Simulation summary

compound  symmetry  functional  result
PNH2F2  P21/c  r2SCAN+rVV10  average Bader volume of P 13.8 Å³; average Bader volume of N 16.9 Å³; average Bader volume of H 3.1 Å³; average Bader volume of F 15.3 Å³
TlUWO6  Imma  r2SCAN+U  Vzz(Tl) -13.0 ×10²¹ V/m²; asymmetry parameter of the electric field gradient at Tl 0.25; Vzz(W) 7.29 ×10²¹ V/m²; asymmetry parameter of the electric field gradient at W 0.42
ordered BaIn1.5Al2.5  P-4m2  DFT-r2SCAN  first-neighbor distance r(Al–Al) 2.74 angstrom; first-neighbor distance r(In–Al) 2.76 angstrom; first-neighbor distance r(In–In) 2.89 angstrom; first-neighbor distance r(Ba–In) 3.61 angstrom
SrCaAuAs  F-43m  DFT-HSE06  calculated min. direct gap 0.79 eV; calculated electronic band gap Eg with SOC included 0.55 eV; calculated min. direct gap (incl. SOC) 0.55 eV